Calculated properties

Task: estimate the r2SCAN+rVV10 shifted to the HSE06 gap result for HfGeSe3 (No. 62).
Answer: n_∞ 3.00, ε_∞ 8.98, 589 nm refractive index 3.74, birefringence in the long-wavelength limit 0.272, refractive-index anisotropy at 589 nm 1.295 and photon energy at which the direct absorption coefficient reaches 1 μm⁻¹ 1.45 eV

Q: What does r2SCAN+rVV10 give for K4Nb2OS10 (No. 29)?
A: The d_NN(Nb–O) is 1.76 angstrom, the nearest-neighbour S–S distance is 2.07 angstrom, the d_NN(Nb–S) is 2.26 angstrom, the d_NN(K–O) is 2.62 angstrom and the d_NN(K–S) is 3.04 angstrom.

Task: estimate the HSE result for Rb2PtI4 (No. 139).
Answer: computed E_g^dir 2.50 eV, bandgap calculated with spin–orbit coupling (SOC) 2.28 eV and computed direct gap E_g,dir with spin-orbit coupling included 2.30 eV

Task: estimate the r2SCAN+rVV10 result for Sn6As5 (No. 12).
Answer: optical dielectric constant (real part, 633 nm) -12 and imaginary dielectric function ε_2(633 nm) 35

Task: estimate the r2SCAN+rVV10 result for SiHTe (No. 12).
Answer: computed E_g^dir 2.12 eV and bandgap calculated with spin–orbit coupling (SOC) 2.01 eV

Q: What does r²SCAN give for Cu2Cr3TiSe8 (No. 166) (remark: metallic, and in good metals electrons carry most of the heat)?
A: The B/G is 2.66, the longitudinal sound velocity v_L is 4.62 km/s, the transverse elastic wave velocity v_t is 2.31 km/s, the average sound speed v_avg is 2.59 km/s, the Debye temperature T_D is 283 K and the κ_min is 0.69 W m⁻¹ K⁻¹.

Q: What does r²SCAN give for Zr2Ni6Zn (No. 164)?
A: The L* value is 83, the a* value is -2, the b* is 5 and the C*_ab is 5.

Q: What does r2SCAN+rVV10 give for KRaP (No. 62)?
A: The volume per atom is 39.3 Å³ per atom.